Calculated properties

ωB97M-V//ωB97X-D3(BJ) gives the gas-phase dissociative electron attachment e⁻ + AuF → Au + F⁻ (remark: not checked against measurements) a 0 K thermochemical threshold energy of -0.27 eV.
B2GP-PLYP-D3(BJ)//ωB97X-D3(BJ) gives the gas-phase dissociative electron attachment e⁻ + [NbCl5]2 → NbCl5⁻ + NbCl5 (remark: not checked against measurements) a 0 K thermochemical threshold energy of -2.21 eV.
CCSD(T)//ωB97X-D3(BJ) gives electron-impact ion-pair formation from gas-phase AlCl(NH2) yielding AlCl⁺ and NH2⁻ (remark: not checked against measurements) a 0 K thermochemical threshold energy of 10.99 eV.
CCSD(T)//ωB97X-D3(BJ) gives e + NbO(OH)3 → O + Nb(OH)3+ + 2e (dissociative ionization, gas phase) (remark: not checked against measurements) a 0 K thermochemical threshold energy of 14.27 eV.
CCSD(T)//ωB97X-D3(BJ) gives the gas-phase dissociative ionization e⁻ + SiH3SiH → Si(SiH3) + H⁺ + 2 e⁻ (remark: not checked against measurements) a 0 K thermochemical threshold energy of 16.79 eV.
PBE0-D3(BJ)//ωB97X-D3(BJ) gives the gas-phase dissociative electron attachment e⁻ + Mo(NtBu)Cl2 → Mo(NtBu)Cl⁻ + Cl (remark: not checked against measurements) a 0 K thermochemical threshold energy of 3.19 eV.
B2GP-PLYP-D3(BJ)//ωB97X-D3(BJ) gives the gas-phase ion-pair formation e⁻ + HtBu-amd → tBu-amd⁺ (rearranged) + H⁻ + e⁻ (parent molecule: N,N'-di-tert-butylacetamidine) (remark: not checked against measurements) a 0 K thermochemical threshold energy of 8.72 eV.
B2GP-PLYP-D3(BJ)//ωB97X-D3(BJ) predicts that the P(SiH3) + H⁺ + 2e⁻ channel in the electron ionization of gas-phase PH(SiH3) (remark: not checked against measurements) has a 0 K thermochemical threshold energy of 16.75 eV.
PBE0-D3(BJ)//ωB97X-D3(BJ) gives the gas-phase dissociative electron attachment e⁻ + Mo(NtBu)2Cl → Mo(NtBu)2 + Cl⁻ (remark: not checked against measurements; a ground state's spin is unsure) a 0 K thermochemical threshold energy of 1.23 eV.
r2SCAN-D4//ωB97X-D3(BJ) gives the gas-phase ion-pair formation e⁻ + Sn(OH)(dmamp) → Sn(dmamp)⁺ + OH⁻ + e⁻ (dmamp: 1-dimethylamino-2-methyl-2-propoxo) (remark: not checked against measurements) a 0 K thermochemical threshold energy of 7.86 eV.
PBE0-D3(BJ)//ωB97X-D3(BJ) predicts that the gas-phase dissociative electron attachment e⁻ + SbMe2(NCO) → SbMe(NCO) + CH3⁻ (remark: not checked against measurements) has a 0 K thermochemical threshold energy of 2.55 eV.
PBE0-D3(BJ)//ωB97X-D3(BJ) gives the gas-phase dissociative electron attachment e⁻ + SnCl(OMe) → SnCl⁻ + OCH3 (remark: not checked against measurements) a 0 K thermochemical threshold energy of 1.89 eV.
ωB97M-V//ωB97X-D3(BJ) predicts that the gas-phase ion-pair formation e⁻ + GeH2(NCMe) → GeH2⁻ + MeCN⁺ + e⁻ (NCMe: acetonitrile) (remark: not checked against measurements) has a 0 K thermochemical threshold energy of 11.49 eV.
ωB97M-V//ωB97X-D3(BJ) predicts that electron-impact ion-pair formation from gas-phase Zn(SH)2 yielding Zn(SH)⁺ and SH⁻ (remark: not checked against measurements) has a 0 K thermochemical threshold energy of 9.44 eV.
ωB97M-V//ωB97X-D3(BJ) gives the gas-phase dissociative electron attachment e⁻ + SiMe(NH2) → SiMe⁻ + NH2 (remark: not checked against measurements) a 0 K thermochemical threshold energy of 3.88 eV.
CCSD(T)//ωB97X-D3(BJ) gives the F-loss channel forming TeO⁻ in DEA to gaseous TeOF (remark: not checked against measurements) a 0 K thermochemical threshold energy of 2.04 eV.
CCSD(T)//ωB97X-D3(BJ) predicts that the gas-phase ion-pair formation e⁻ + EtCOMe → CH3CO⁺ + C2H5⁻ + e⁻ (parent molecule: 2-butanone) (remark: not checked against measurements) has a 0 K thermochemical threshold energy of 10.69 eV.
PBE0-D3(BJ)//ωB97X-D3(BJ) gives the O-loss channel forming TiBr⁻ in DEA to gaseous TiOBr (remark: not checked against measurements) a 0 K thermochemical threshold energy of 5.74 eV.
B2GP-PLYP-D3(BJ)//ωB97X-D3(BJ) predicts that the gas-phase ion-pair formation e⁻ + NbO(OMe)2 → NbO(OMe)⁺ + OCH3⁻ + e⁻ (remark: not checked against measurements) has a 0 K thermochemical threshold energy of 10.31 eV.
B2GP-PLYP-D3(BJ)//ωB97X-D3(BJ) gives the gas-phase dissociative ionization e⁻ + Zn(acac)2 → Zn(acac) + acac⁺ (rearranged) + 2 e⁻ (acac: acetylacetonato) (remark: not checked against measurements) a 0 K thermochemical threshold energy of 12.71 eV.
B2GP-PLYP-D3(BJ)//ωB97X-D3(BJ) predicts that ion-pair production in the gas phase (e + CoCl(CO)2 → Co(CO)2⁺ + Cl⁻ + e) (remark: not checked against measurements) has a 0 K thermochemical threshold energy of 7.20 eV.
r2SCAN-D4//ωB97X-D3(BJ) predicts that the gas-phase dissociative electron attachment e⁻ + Hguan → (CH3)2CHNHC(N(CH3)2)NC(CH3)2 + H⁻ (parent molecule: N,N'-diisopropyl-N'',N''-dimethylguanidine) (remark: not checked against measurements) has a 0 K thermochemical threshold energy of 2.79 eV.
PBE0-D3(BJ)//ωB97X-D3(BJ) gives the gas-phase dissociative electron attachment e⁻ + V(OiPr) → V + OiPr⁻ (remark: not checked against measurements; a ground state's spin is unsure) a 0 K thermochemical threshold energy of 2.58 eV.
B2GP-PLYP-D3(BJ)//ωB97X-D3(BJ) gives the Al(OSiH3) + H⁺ + 2e⁻ channel in the electron ionization of gas-phase AlH(OSiH3) (remark: not checked against measurements) a 0 K thermochemical threshold energy of 14.98 eV.
r2SCAN-D4//ωB97X-D3(BJ) predicts that dissociative ionization of gaseous BCl2(NH3) to BCl2⁺ + NH3 + 2e⁻ by electron impact (remark: not checked against measurements) has a 0 K thermochemical threshold energy of 8.58 eV.
CCSD(T)//ωB97X-D3(BJ) predicts that the reaction InCl3(CO)(g) + e⁻ → InCl3⁻(g) + CO⁺(g) + e⁻ (remark: not checked against measurements) has a 0 K thermochemical threshold energy of 11.94 eV.
ωB97M-V//ωB97X-D3(BJ) gives the gas-phase ion-pair formation e⁻ + Co(CO)2(NO)(PH3) → Co(CO)2(NO)⁻ + PH3⁺ + e⁻ (remark: not checked against measurements; spin-contaminated) a 0 K thermochemical threshold energy of 9.35 eV.
r2SCAN-D4//ωB97X-D3(BJ) predicts that the gas-phase ion-pair formation e⁻ + Mo(allyl)(CO)2 → Mo(CO)2⁺ + allyl⁻ + e⁻ (remark: not checked against measurements; a ground state's spin is unsure) has a 0 K thermochemical threshold energy of 9.80 eV.
B2GP-PLYP-D3(BJ)//ωB97X-D3(BJ) gives the I-loss channel forming MgCl⁻ in DEA to gaseous MgClI (remark: not checked against measurements) a 0 K thermochemical threshold energy of 1.88 eV.
r2SCAN-D4//ωB97X-D3(BJ) predicts that the gas-phase dissociative ionization e⁻ + Mg(OEt)2 → Mg(OEt) + OEt⁺ (rearranged) + 2 e⁻ (remark: not checked against measurements) has a 0 K thermochemical threshold energy of 10.16 eV.
B2GP-PLYP-D3(BJ)//ωB97X-D3(BJ) predicts that ion-pair production in the gas phase (e + ScCl2(NCO) → ScCl(NCO)⁺ + Cl⁻ + e) (remark: not checked against measurements) has a 0 K thermochemical threshold energy of 8.64 eV.
B2GP-PLYP-D3(BJ)//ωB97X-D3(BJ) gives the TiFCl2 + F⁺ + 2e⁻ channel in the electron ionization of gas-phase TiF2Cl2 (remark: not checked against measurements) a 0 K thermochemical threshold energy of 22.92 eV.